DFT results

cubic Tm$_{3}$GaN [Pm-3m] was studied in DFT-r2SCAN, where its cell volume per atom equals 19.8 Å³/atom.
Within DFT-r2SCAN, rhombohedral ZnAlPSe [R3m] is found to have a cell volume per atom of 21.5 Å³/atom.
Within DFT-r2SCAN, rhombohedral YFe$_{3}$ [R-3m] is found to have a cell volume per atom of 15.8 Å³/atom.
tetragonal NaMg$_{4}$Ag$_{5}$ [P4/mmm] was studied in DFT-r2SCAN, where its cell volume per atom equals 18.8 Å³/atom.
monoclinic NaMn$_{2}$Mo$_{2}$O$_{10}$H$_{3}$ [C2/m] was studied in r²SCAN+U, where its cell volume per atom equals 11.9 Å³/atom.
Within DFT-r2SCAN, Rb1 Tb1 Te2 [R-3m, rhombohedral] is found to have a cell volume per atom of 37.7 Å³/atom.
Within DFT-r2SCAN, tetragonal FeIrO$_{4}$ [I4$_{1}$md] is found to have a cell volume per atom of 10.3 Å³/atom.
tetragonal NaBrF$_{4}$ [I4/mcm] was studied in HSE06+D3, where its cell volume per atom equals 14.1 Å³/atom.
cubic AcAlO$_{3}$ [Pm-3m] was studied in DFT-HSE06, where its cell volume per atom equals 11.4 Å³/atom.
Within DFT-HSE06, cubic Ca$_{3}$BiI$_{3}$ [Pm-3m] is found to have a cell volume per atom of 37.9 Å³/atom.
tetragonal MnGe$_{2}$ [I4/mcm] was studied in DFT-r2SCAN, where its cell volume per atom equals 15.2 Å³/atom.
Within DFT-r2SCAN, tetragonal Na$_{2}$Ga$_{5}$Ge$_{3}$ [P-4m2] is found to have a cell volume per atom of 20.5 Å³/atom.
monoclinic RbScSnO$_{4}$ [Pm] was studied in DFT-HSE06, where its cell volume per atom equals 16.7 Å³/atom.
monoclinic CuPt$_{2}$S$_{4}$ [P2/m] was studied in DFT-r2SCAN, where its cell volume per atom equals 17.9 Å³/atom.
Within HSE06+D3, Ag2ICl2 [Immm] is found to have a cell volume per atom of 25.3 Å³/atom.
Within r²SCAN+rVV10, orthorhombic CuGeAsSe [Pca2$_{1}$] is found to have a cell volume per atom of 21.5 Å³/atom.